AlN, N-site S (S_{N}), charge 0, spin 1/2, about Cs symmetry, nucleus: Al with 3 N at 1.88 to 1.89 Å and 1 S at 2.31 Å, with the most spin by r²SCAN on HSE06 geometries -> quadrupole coupling constant CQ(²⁷Al) 5.05 MHz, atomic spin population (Voronoi partitioning) 0.273 electrons
α-Al2O3 in R-3c, Y on Al's site next to a vacancy of O, charge -1, spin 1/2, about C1 symmetry, nucleus: Al with 5 O at 1.88 to 2.07 Å, 2.87 Å from the atom with the most spin by PBEsol on HSE06 geometries -> quadrupole coupling constant CQ(²⁷Al) -10.1 MHz, atomic spin population (Voronoi partitioning) 0.151 electrons